Simulation summary

With r2SCAN meta-GGA, we obtain for a (101) film of Co2Ni4Zr (about 11 Å thick (on the ordered crystal's own axes), with Au for the outermost Ni) (remark: doubtful: the cell isn't fully relaxed) a calculated bandgap energy of 0.00 eV.

With HSE06 hybrid DFT, we obtain for S4V5(101) surface in I4/m (11.8 Å film) a calculated bandgap energy of 0.00 eV.

Calculations on SrZrO3 in Pmc21 with HSE06 hybrid DFT yield a calculated bandgap energy of 4.85 eV.

With DFT-LDA, we obtain for NTiV in P21/c a calculated bandgap energy of 0.00 eV.

With SCAN+rVV10, we obtain for Ir4Ru(110) surface in I4/m (12.8 Å film) a calculated bandgap energy of 0.00 eV.

With r2SCAN meta-GGA, we obtain for AuRbTe(11-20) surface in P63/mmc (4.7 Å film) a calculated bandgap energy of 1.74 eV.

Calculations on the (101) surface of LaCr2P2 in I4/mmm (10.7 Å film) with HSE06 hybrid DFT yield a calculated bandgap energy of 0.00 eV.

With DFT (PBEsol), we obtain for CoFeMn8Pt6 in Fmmm (remark: not the ground state) a calculated bandgap energy of 0.00 eV.

With r2SCAN+D3(BJ), we obtain for Na4O5U(001) surface in I4/m (4.6 Å film) a calculated bandgap energy of 2.56 eV.

With DFT-LDA, we obtain for InIr2Nb2(100) surface in P4/mbm (11.5 Å film) a calculated bandgap energy of 0.00 eV.

With HSE06 hybrid DFT, we obtain for Ba2Bi3O2Sr4(101) surface in I4/mmm (9.9 Å film) a calculated bandgap energy of 0.00 eV.

With TASK, we obtain for HfO2 (hafnia) in P42/nmc a calculated bandgap energy of 6.06 eV. Measurements on HfO2 (monoclinic, P21/c) find a band gap of 6.0 eV (approximate).

Calculations on ordered Ta0.5Nb0.5C(11-20) surface in R3m (6.2 Å film) with HSE12s+SOC yield a calculated bandgap energy of 0.00 eV.

Calculations on ordered Ta0.5Nb0.5Au2 in Cmmm with BEEF-vdW yield a calculated bandgap energy of 0.00 eV.

With HSE06 hybrid DFT, we obtain for the (100) surface of ScZr2Co in Pnma (9.2 Å film) a calculated bandgap energy of 0.00 eV.

With DFT-LDA, we obtain for Cd3STe3Zn(11-20) surface in R3m (8.8 Å film) a calculated bandgap energy of 1.50 eV.

Calculations on CaCoO5Te(010) surface in C2/c (9.2 Å film) with HSE06 hybrid DFT yield a calculated bandgap energy of 2.64 eV.

Calculations on N3Sc2Zr(001) surface in Immm (14.3 Å film) with DFT (PBEsol) yield a calculated bandgap energy of 0.00 eV.

With r2SCAN meta-GGA, we obtain for a (110) film of VIr8 (about 11 Å thick ({100} on the underlying cubic axes)) a calculated bandgap energy of 0.00 eV.

Calculations on TiSnSSe3 in Cm with HISS yield a calculated bandgap energy of 0.00 eV.

With r2SCAN+rVV10, we obtain for F3HMgRb2(100) surface in Immm (8.1 Å film) a calculated bandgap energy of 4.21 eV.

Calculations on BeLiN in P21/c with r2SCAN meta-GGA yield a calculated bandgap energy of 3.25 eV.

Calculations on a (100) film of AgCaPdSi2 (about 10 Å thick, with Au for the outermost Ag) with HSE06 hybrid DFT yield a calculated bandgap energy of 0.00 eV.

With HSE06 hybrid DFT, we obtain for Ga2Ni5Pt2(001) surface in C2/m (11.0 Å film) a calculated bandgap energy of 0.00 eV.